Relaxed structures from a DFT study of these cases:
- the reaction Hf(HCOO)2* + F* + HCOOH(g) → Hf(HCOO)3* + HF(g) at the added Hf atom (originally bonded to 6 F) on HfF4(100) with one added HfF4 unit
- the reaction Hf(HCOO)3* + F* → HfF(HCOO)3(g) at the added Hf atom (originally bonded to 6 F) on HfF4(100) with one added HfF4 unit
- the reaction Hf* + 4 F* → HfF4(g) at the added Hf atom (originally bonded to 6 F) on HfF4(100) with one added HfF4 unit
- the reaction Hf* + 4 F* + 3 HCOOH(g) → HfF(HCOO)3(g) + 3 HF(g) at the added Hf atom (originally bonded to 6 F) on HfF4(100) with one added HfF4 unit
- the etch reaction HfF4(s) + 3 HCOOH(g) → HfF(HCOO)3(g) + 3 HF(g) of bulk HfF4 (C2/c)
- the added Hf atom (originally bonded to 6 F) carrying 2 HCOO (the surface has 2 F fewer) on HfF4(100) with one added HfF4 unit
- the added Hf atom (originally bonded to 6 F) carrying 3 HCOO (the surface has 3 F fewer) on HfF4(100) with one added HfF4 unit

They can include metastable forms and reference structures, such as a clean host or a free molecule. Learned potentials proposed many of the starting structures, and made any amorphous part.

A slab (C3F129H3Hf33O6), relaxed in r2SCAN+rVV10 with the first 54 atoms held:
174
Lattice="12.5099 0 0 -3.1301 12.1119 0 0 0 35" pbc="T T F"
F 6.862 3.337 6
F -0.847 4.198 6.009
F -0.958 9.393 6
F 3.844 10.254 6.009
F 12.185 1.041 6.611
F 3.534 3.062 6.595
F 4.365 7.097 6.611
F 8.224 9.118 6.595
F 9.27 5.714 6.898
F 1.45 11.769 6.898
F 7.005 0.626 7.086
F -0.815 6.682 7.086
F 9.272 3.13 7.294
F 1.452 9.186 7.294
Hf 7.364 2.529 7.61
Hf 10.753 4.718 7.566
Hf -0.456 8.585 7.61
Hf 2.933 10.774 7.566
F 1.586 2.205 8.095
F 6.276 8.261 8.095
F 4.196 5.037 8.199
F 8.885 11.093 8.199
F 5.468 2.561 8.308
F 10.158 8.617 8.308
F 11.482 2.902 8.389
F 3.661 8.958 8.389
Hf -0.117 1.059 8.47
Hf 3.429 3.119 8.461
Hf 4.573 7.115 8.47
Hf 8.118 9.175 8.461
F 7.421 4.031 8.985
F -0.319 5.206 9.028
F -0.399 10.087 8.985
F 4.371 11.262 9.028
F 1.973 4.347 9.243
F 6.662 10.404 9.243
F 10.512 0.708 9.254
F 3.602 1.217 9.28
F 8.157 1.512 9.276
F 6.129 6.044 9.302
F 2.691 6.764 9.254
F 8.292 7.274 9.28
F 0.337 7.568 9.277
F -1.691 12.1 9.302
F 9.638 5.04 9.384
F 1.818 11.096 9.384
F 0.243 1.979 10.409
F 4.248 3.604 10.396
Hf 7.881 5.522 10.368
Hf 1.084 5.927 10.354
F 4.932 8.034 10.409
F 8.938 9.661 10.396
Hf 0.06 11.578 10.368
Hf 5.774 11.983 10.354
F 7.168 0.308 11.43
F 6.283 4.597 11.412
F 2.768 5.397 11.434
F -0.647 6.382 11.444
F 0.863 9.927 11.393
F 5.294 10.254 11.438
F -1.517 10.647 11.423
F 7.461 11.449 11.407
F 4.667 0.377 11.508
F 2.29 0.924 11.518
F 9.443 1.517 11.518
F 8.662 3.914 11.458
F 0.604 4.202 11.462
F 9.353 6.445 11.525
F 6.975 6.974 11.515
F 1.628 7.565 11.506
F -0.004 0.389 12.307
Hf 0.91 2.273 12.34
Hf 4.383 4.424 12.322
F 4.691 6.438 12.348
Hf 5.611 8.324 12.33
F 7.482 9.129 12.35
Hf 9.076 10.482 12.297
F 2.78 3.08 12.367
F 5.17 2.567 12.724
F 11.425 2.572 12.748
F 3.612 8.603 12.724
F 9.871 8.634 12.757
F 2.567 10.794 13.013
Hf 5.97 0.714 13.121
F 7.549 2.072 13.095
Hf 9.417 2.884 13.124
F 10.334 4.759 13.082
Hf 1.613 8.922 13.071
Hf 10.644 6.771 13.161
F -0.258 8.122 13.167
F 0.284 10.343 13.804
F 5.687 4.76 13.923
F 5.586 9.71 13.89
F -2.168 10.848 13.932
F 7.858 10.972 13.925
F 4.085 0.533 13.992
F 9.709 0.987 14.015
F 1.595 1.177 14.01
F 0.919 3.598 13.975
F 8.061 4.205 14.006
F 3.169 4.856 14.027
F -0.209 5.767 13.957
F 8.699 6.587 14.016
F 1.923 7.034 14.022
F 6.303 7.293 14.029
F 4.43 11.864 14.038
F 2.334 9.287 15.01
Hf -0.634 11.698 15.035
F 6.1 1.532 15.078
F 10.114 3.225 15.051
Hf 1.429 5.282 15.11
Hf 7.129 5.698 15.121
F -1.763 7.433 15.111
Hf 6.157 11.318 15.068
F -0.98 9.744 15.839
F 7.031 9.694 15.981
F 2.983 1.294 16.13
F 5.33 6.05 16.091
F 4.567 10.414 16.133
F 8.413 0.756 16.236
F 2.17 3.629 16.243
F 6.7 3.883 16.198
F -0.194 4.445 16.191
F 8.85 5.194 16.217
F 0.475 6.875 16.163
F 1.046 11.184 16.169
F 7.63 12.086 16.295
F 2.79 6.051 16.43
F -2.176 11.987 16.379
F 7.502 7.222 16.463
Hf 2.684 10.09 16.893
Hf 6.954 1.98 16.985
F 11.306 2.238 17.03
Hf 10.438 4.127 16.979
F 6.178 0.017 17.146
Hf -0.947 8.102 17.063
F 3.582 8.309 17.195
F 10.82 6.142 17.315
F 9.588 8.41 17.294
F 1.025 8.959 17.315
F 4.936 2.427 17.406
F 8.742 2.956 17.363
Hf 2.955 2.462 17.814
Hf 12.02 0.48 17.86
Hf 4.284 6.329 17.916
Hf 7.495 8.826 17.881
F 0.992 2.011 18.003
F 8.662 10.573 18.013
F 3.365 4.416 18.208
F 5.776 7.71 18.234
F -1.074 9.961 18.305
F 6.23 10.168 18.444
F 3.247 0.463 18.455
F 5.672 5.22 18.631
F 10.703 4.037 18.842
F 6.972 1.765 18.863
O 2.771 10.299 18.912
O -0.353 7.492 18.967
F 10.771 0.795 19.222
F -2.259 12.02 19.294
F 3.234 6.843 19.425
F 8.148 8.186 19.535
O 2.862 2.618 19.885
Hf -0.489 11.065 19.916
C 0.291 7.944 19.958
C 2.67 11.006 19.958
O 0.429 9.145 20.274
O 1.593 11.44 20.404
H 3.596 11.233 20.497
H 0.777 7.199 20.596
C 2.771 1.979 20.977
O 2.66 0.751 21.117
F -1.579 10.455 21.322
H 2.794 2.593 21.886

A slab (C3F129H3Hf33O6), relaxed in r2SCAN+rVV10 with the first 54 atoms held:
174
Lattice="12.5099 0 0 -3.1301 12.1119 0 0 0 35" pbc="T T F"
F 6.862 3.337 6
F -0.847 4.198 6.009
F -0.958 9.393 6
F 3.844 10.254 6.009
F 12.185 1.041 6.611
F 3.534 3.062 6.595
F 4.365 7.097 6.611
F 8.224 9.118 6.595
F 9.27 5.714 6.898
F 1.45 11.769 6.898
F 7.005 0.626 7.086
F -0.815 6.682 7.086
F 9.272 3.13 7.294
F 1.452 9.186 7.294
Hf 7.364 2.529 7.61
Hf 10.753 4.718 7.566
Hf -0.456 8.585 7.61
Hf 2.933 10.774 7.566
F 1.586 2.205 8.095
F 6.276 8.261 8.095
F 4.196 5.037 8.199
F 8.885 11.093 8.199
F 5.468 2.561 8.308
F 10.158 8.617 8.308
F 11.482 2.902 8.389
F 3.661 8.958 8.389
Hf -0.117 1.059 8.47
Hf 3.429 3.119 8.461
Hf 4.573 7.115 8.47
Hf 8.118 9.175 8.461
F 7.421 4.031 8.985
F -0.319 5.206 9.028
F -0.399 10.087 8.985
F 4.371 11.262 9.028
F 1.973 4.347 9.243
F 6.662 10.404 9.243
F 10.512 0.708 9.254
F 3.602 1.217 9.28
F 8.157 1.512 9.276
F 6.129 6.044 9.302
F 2.691 6.764 9.254
F 8.292 7.274 9.28
F 0.337 7.568 9.277
F -1.691 12.1 9.302
F 9.638 5.04 9.384
F 1.818 11.096 9.384
F 0.243 1.979 10.409
F 4.248 3.604 10.396
Hf 7.881 5.522 10.368
Hf 1.084 5.927 10.354
F 4.932 8.034 10.409
F 8.938 9.661 10.396
Hf 0.06 11.578 10.368
Hf 5.774 11.983 10.354
F 7.159 0.31 11.414
F 6.284 4.612 11.411
F 2.78 5.397 11.415
F -0.668 6.375 11.416
F 0.886 9.946 11.405
F -1.527 10.654 11.42
F 7.462 11.452 11.423
F 4.675 0.373 11.5
F 2.29 0.923 11.526
F 9.444 1.505 11.526
F 8.653 3.905 11.457
F 0.611 4.204 11.458
F 9.344 6.452 11.508
F 6.974 6.985 11.512
F 1.616 7.561 11.515
F 5.298 10.258 11.454
F -0.006 0.391 12.337
Hf 0.915 2.268 12.33
Hf 4.387 4.428 12.306
Hf 5.602 8.333 12.338
Hf 9.069 10.485 12.32
F 2.786 3.079 12.378
F 4.689 6.449 12.357
F 7.473 9.139 12.371
F 5.2 2.583 12.698
F 11.426 2.576 12.708
F 3.601 8.633 12.719
F 9.862 8.629 12.724
Hf 5.966 0.715 13.118
F 7.558 2.065 13.097
Hf 9.431 2.862 13.123
F 10.312 4.756 13.057
Hf 10.641 6.775 13.114
F -0.255 8.12 13.131
Hf 1.605 8.94 13.113
F 2.543 10.816 13.106
F 0.237 10.369 13.767
F 3.999 0.66 13.913
F 0.889 3.61 13.936
F 5.693 4.753 13.923
F -0.245 5.747 13.912
F -2.156 10.826 13.931
F 4.506 11.865 13.941
F 8.073 4.171 14.014
F 3.179 4.905 13.976
F 8.72 6.567 14.016
F 1.925 7.004 13.966
F 6.323 7.274 14.021
F 5.577 9.67 13.952
F 7.84 10.938 14.002
F 9.744 0.994 14.07
F 1.566 1.217 14.05
F 10.199 3.218 15.033
Hf 1.404 5.29 15.022
F -1.733 7.527 15.03
Hf -0.615 11.746 15.025
F 6.111 1.442 15.069
Hf 7.15 5.674 15.086
F 2.237 9.209 15.07
Hf 6.111 11.316 15.122
F 1.301 11.337 15.824
F 2.358 3.662 15.989
F 0.462 6.864 16.028
F -0.83 9.858 15.984
F 5.339 6.066 16.099
F 6.854 9.682 16.146
F 4.371 10.529 16.123
F 8.352 0.754 16.235
F 6.68 3.906 16.2
F -0.12 4.402 16.209
F 8.837 5.125 16.203
F -2.312 11.919 16.224
F 2.888 1.13 16.401
F 7.505 7.193 16.43
F 2.708 6.056 16.451
F 7.553 12.041 16.469
Hf 6.899 2.008 16.993
Hf 10.467 4.065 16.968
Hf -0.944 8.023 16.997
F 9.561 8.444 17.036
Hf 2.507 10.232 17.027
F 4.869 2.38 17.12
F 3.632 8.375 17.117
F 11.36 2.188 17.157
F 10.762 6.113 17.152
F 8.764 2.903 17.31
F 1.05 8.839 17.311
F 6.201 0.099 17.446
Hf 2.947 2.816 17.74
Hf 4.178 6.554 17.768
Hf 12.186 0.391 17.88
Hf 7.604 8.702 17.9
F 1.125 1.88 17.993
F 4.281 4.551 18.046
F 8.645 10.493 18.136
F 0.854 11.121 18.202
F 5.938 7.268 18.36
F -1.238 9.403 18.506
F 1.905 4.192 18.585
O -0.152 7.063 18.724
F 6.249 9.765 18.735
F 10.599 4.108 18.842
F 6.807 2.219 18.869
O 3.109 10.036 18.992
F -1.787 11.764 18.979
F 3.276 6.79 19.416
F 8.398 7.849 19.388
F 11.255 0.735 19.476
O 3.507 1.92 19.468
C 0.38 7.437 19.8
Hf -0.256 10.578 19.895
O 0.54 8.621 20.189
C 2.897 10.486 20.159
H 0.748 6.643 20.458
O 1.788 10.788 20.642
C 3.285 1.525 20.655
H 3.782 10.604 20.794
O 3.015 0.358 20.959
F -1.445 10.127 21.293
H 3.353 2.273 21.452

A slab (C3F129H3Hf33O6), relaxed in r2SCAN+rVV10 with the first 54 atoms held:
174
Lattice="12.5099 0 0 -3.1301 12.1119 0 0 0 35" pbc="T T F"
F 6.862 3.337 6
F -0.847 4.198 6.009
F -0.958 9.393 6
F 3.844 10.254 6.009
F 12.185 1.041 6.611
F 3.534 3.062 6.595
F 4.365 7.097 6.611
F 8.224 9.118 6.595
F 9.27 5.714 6.898
F 1.45 11.769 6.898
F 7.005 0.626 7.086
F -0.815 6.682 7.086
F 9.272 3.13 7.294
F 1.452 9.186 7.294
Hf 7.364 2.529 7.61
Hf 10.753 4.718 7.566
Hf -0.456 8.585 7.61
Hf 2.933 10.774 7.566
F 1.586 2.205 8.095
F 6.276 8.261 8.095
F 4.196 5.037 8.199
F 8.885 11.093 8.199
F 5.468 2.561 8.308
F 10.158 8.617 8.308
F 11.482 2.902 8.389
F 3.661 8.958 8.389
Hf -0.117 1.059 8.47
Hf 3.429 3.119 8.461
Hf 4.573 7.115 8.47
Hf 8.118 9.175 8.461
F 7.421 4.031 8.985
F -0.319 5.206 9.028
F -0.399 10.087 8.985
F 4.371 11.262 9.028
F 1.973 4.347 9.243
F 6.662 10.404 9.243
F 10.512 0.708 9.254
F 3.602 1.217 9.28
F 8.157 1.512 9.276
F 6.129 6.044 9.302
F 2.691 6.764 9.254
F 8.292 7.274 9.28
F 0.337 7.568 9.277
F -1.691 12.1 9.302
F 9.638 5.04 9.384
F 1.818 11.096 9.384
F 0.243 1.979 10.409
F 4.248 3.604 10.396
Hf 7.881 5.522 10.368
Hf 1.084 5.927 10.354
F 4.932 8.034 10.409
F 8.938 9.661 10.396
Hf 0.06 11.578 10.368
Hf 5.774 11.983 10.354
F 7.161 0.316 11.413
F 6.275 4.617 11.411
F 2.772 5.396 11.432
F -0.653 6.381 11.437
F 0.898 9.925 11.369
F 5.295 10.257 11.448
F -1.521 10.647 11.417
F 7.461 11.449 11.419
F 4.68 0.37 11.489
F 2.288 0.92 11.53
F 9.452 1.513 11.521
F 8.642 3.907 11.457
F 0.612 4.202 11.474
F 9.348 6.456 11.51
F 6.97 6.978 11.516
F 1.619 7.563 11.504
F -0.005 0.388 12.324
Hf 0.914 2.267 12.337
Hf 4.383 4.427 12.315
Hf 5.604 8.329 12.33
Hf 9.076 10.48 12.311
F 2.785 3.076 12.375
F 4.681 6.447 12.367
F 7.478 9.129 12.358
F 5.208 2.588 12.679
F 11.436 2.582 12.735
F 3.599 8.625 12.705
F 9.874 8.629 12.735
F 10.309 4.759 13.037
Hf 5.96 0.722 13.112
F 7.556 2.077 13.092
Hf 9.428 2.874 13.121
Hf 10.642 6.772 13.139
Hf 1.604 8.932 13.084
F 2.55 10.813 13.092
F -0.25 8.11 13.176
F 0.232 10.4 13.666
F 3.986 0.698 13.868
F 5.698 4.758 13.924
F -0.255 5.719 13.948
F 1.909 6.957 13.943
F 5.576 9.676 13.923
F -2.163 10.828 13.935
F 4.499 11.885 13.929
F 9.747 1.009 14.047
F 0.93 3.585 13.991
F 8.072 4.179 14.033
F 3.19 4.84 14.039
F 8.702 6.574 14.002
F 6.308 7.281 14.027
F 7.839 10.935 13.966
F 1.551 1.198 14.056
F 10.18 3.261 15.03
F 2.261 9.144 15.031
Hf -0.584 11.736 14.992
F 6.102 1.485 15.064
Hf 1.409 5.282 15.061
Hf 7.142 5.688 15.09
F -1.755 7.479 15.07
Hf 6.116 11.321 15.074
F 1.402 11.312 15.647
F -0.731 9.797 15.87
F 5.346 6.06 16.113
F 0.441 6.842 16.084
F 6.863 9.713 16.125
F 4.403 10.527 16.059
F 8.392 0.76 16.225
F 6.68 3.918 16.22
F -0.149 4.415 16.23
F 8.851 5.206 16.215
F 2.974 1.114 16.343
F 2.296 3.739 16.276
F -2.224 11.848 16.282
F 7.605 12.069 16.328
F 2.732 6.153 16.409
F 7.492 7.238 16.422
Hf 2.544 10.211 16.933
Hf 6.937 1.999 16.985
Hf 10.449 4.126 16.973
Hf -0.924 8.086 17.039
F 11.266 2.22 17.096
F 3.718 8.412 17.122
F 9.583 8.469 17.086
F 6.206 0.093 17.331
F 4.927 2.378 17.302
F 8.754 2.957 17.284
F 10.807 6.159 17.284
F 1.124 8.792 17.295
Hf 12.111 0.457 17.792
F 1.049 1.952 17.779
Hf 4.179 6.563 17.774
Hf 2.983 2.647 17.886
Hf 7.589 8.732 17.897
F 0.855 11.104 17.92
F 4.132 4.565 18.041
F 8.582 10.545 18.087
F 5.947 7.234 18.391
F -1.19 9.686 18.354
F 6.188 9.76 18.693
F 10.601 4.085 18.845
F 6.959 2.048 18.874
O -0.239 7.367 18.918
O 3.093 10.167 18.931
F -1.975 11.943 19.025
F 3.322 1.072 19.111
F 11.099 0.762 19.348
F 3.154 6.823 19.345
F 2.263 3.573 19.369
F 8.372 7.926 19.416
Hf -0.212 11.018 19.653
C 0.319 7.871 19.928
C 2.907 10.893 19.956
O 0.539 9.092 20.148
O 1.811 11.344 20.347
H 3.797 11.127 20.551
H 0.66 7.165 20.692
O -1.752 10.175 21.039
O -0.603 11.959 21.548
C -1.51 11.113 21.841
H -2.066 11.212 22.78

A slab (C3F129H3Hf33O6), relaxed in r2SCAN+rVV10 with the first 54 atoms held:
174
Lattice="12.5099 0 0 -3.1301 12.1119 0 0 0 35" pbc="T T F"
F 6.862 3.337 6
F -0.847 4.198 6.009
F -0.958 9.393 6
F 3.844 10.254 6.009
F 12.185 1.041 6.611
F 3.534 3.062 6.595
F 4.365 7.097 6.611
F 8.224 9.118 6.595
F 9.27 5.714 6.898
F 1.45 11.769 6.898
F 7.005 0.626 7.086
F -0.815 6.682 7.086
F 9.272 3.13 7.294
F 1.452 9.186 7.294
Hf 7.364 2.529 7.61
Hf 10.753 4.718 7.566
Hf -0.456 8.585 7.61
Hf 2.933 10.774 7.566
F 1.586 2.205 8.095
F 6.276 8.261 8.095
F 4.196 5.037 8.199
F 8.885 11.093 8.199
F 5.468 2.561 8.308
F 10.158 8.617 8.308
F 11.482 2.902 8.389
F 3.661 8.958 8.389
Hf -0.117 1.059 8.47
Hf 3.429 3.119 8.461
Hf 4.573 7.115 8.47
Hf 8.118 9.175 8.461
F 7.421 4.031 8.985
F -0.319 5.206 9.028
F -0.399 10.087 8.985
F 4.371 11.262 9.028
F 1.973 4.347 9.243
F 6.662 10.404 9.243
F 10.512 0.708 9.254
F 3.602 1.217 9.28
F 8.157 1.512 9.276
F 6.129 6.044 9.302
F 2.691 6.764 9.254
F 8.292 7.274 9.28
F 0.337 7.568 9.277
F -1.691 12.1 9.302
F 9.638 5.04 9.384
F 1.818 11.096 9.384
F 0.243 1.979 10.409
F 4.248 3.604 10.396
Hf 7.881 5.522 10.368
Hf 1.084 5.927 10.354
F 4.932 8.034 10.409
F 8.938 9.661 10.396
Hf 0.06 11.578 10.368
Hf 5.774 11.983 10.354
F 7.155 0.32 11.4
F 6.284 4.596 11.415
F 2.775 5.395 11.418
F -0.653 6.391 11.434
F 0.872 9.926 11.396
F 5.282 10.256 11.447
F -1.516 10.649 11.425
F 7.451 11.441 11.419
F 4.657 0.375 11.516
F 2.288 0.932 11.505
F 9.451 1.514 11.516
F 8.665 3.914 11.459
F 0.609 4.207 11.471
F 9.354 6.445 11.515
F 6.973 6.972 11.515
F 1.618 7.555 11.535
F -0.014 0.384 12.297
Hf 0.912 2.267 12.335
Hf 4.381 4.424 12.314
F 4.692 6.438 12.341
Hf 5.604 8.327 12.329
F 7.477 9.126 12.345
Hf 9.078 10.479 12.306
F 2.783 3.081 12.378
F 5.179 2.572 12.722
F 11.432 2.581 12.736
F 3.606 8.601 12.748
F 9.865 8.627 12.75
F 2.583 10.798 13.023
Hf 5.975 0.713 13.109
F 7.555 2.075 13.077
Hf 9.427 2.876 13.121
F 10.328 4.761 13.082
Hf 10.649 6.771 13.146
Hf 1.605 8.94 13.098
F -0.265 8.141 13.184
F 0.294 10.399 13.787
F 5.678 4.755 13.928
F -0.19 5.751 13.913
F 5.592 9.682 13.915
F -2.163 10.831 13.94
F 7.854 10.938 13.948
F 4.496 11.867 13.942
F 4.1 0.567 14.017
F 9.742 0.996 14.023
F 1.575 1.153 13.981
F 0.929 3.572 13.994
F 8.056 4.183 14.008
F 3.157 4.904 13.998
F 8.684 6.575 13.984
F 6.298 7.281 14.02
F 1.916 7.068 14.062
F 10.127 3.233 15.044
F 6.157 1.456 15.07
Hf 1.416 5.271 15.09
Hf 7.142 5.686 15.081
F -1.774 7.392 15.093
F 2.292 9.342 15.059
Hf 6.142 11.323 15.064
Hf -0.636 11.728 15.062
F -0.851 9.687 15.806
F 2.831 1.329 16.118
F 5.359 6.074 16.098
F 0.448 6.861 16.141
F 6.925 9.709 16.086
F 4.48 10.498 16.085
F 8.403 0.758 16.235
F 2.325 3.75 16.221
F 6.679 3.906 16.212
F -0.176 4.422 16.194
F 8.851 5.2 16.206
F 1.057 11.251 16.224
F 7.633 12.08 16.279
F 2.724 6.124 16.449
F 7.517 7.235 16.41
F -2.218 11.827 16.379
Hf 6.92 1.993 16.985
Hf 10.438 4.121 16.983
F 3.738 8.333 17
Hf 2.653 10.153 16.955
F 11.268 2.234 17.066
Hf -0.922 8.089 17.062
F 4.889 2.293 17.197
F 9.611 8.442 17.193
F 6.239 0.017 17.33
F 8.724 2.961 17.327
F 10.822 6.143 17.316
F 1.134 8.864 17.374
Hf 12.015 0.454 17.844
Hf 4.194 6.497 17.787
F 0.985 1.874 17.9
Hf 2.942 2.59 17.885
Hf 7.566 8.72 17.89
F 4.269 4.54 18.038
F 8.571 10.526 18.053
F -1.073 9.926 18.253
F 3.004 0.518 18.4
F 5.953 7.239 18.382
F 6.176 9.794 18.613
F 1.95 3.943 18.814
F 6.864 2.013 18.88
F 10.589 4.063 18.855
O 3.521 9.92 18.938
O -0.41 7.514 19.004
O 1.568 10.834 19.039
F 10.729 0.737 19.184
F 3.171 6.884 19.337
F -2.333 11.944 19.349
F 8.327 8.001 19.467
C 2.607 10.402 19.635
O 3.892 2.443 19.79
Hf -0.489 11.122 19.826
C 0.121 7.954 20.062
O 0.169 9.148 20.438
C 4.25 1.625 20.667
H 0.581 7.204 20.715
H 2.694 10.455 20.724
O 3.764 0.478 20.875
H 5.053 1.945 21.341
F -1.371 10.947 21.488
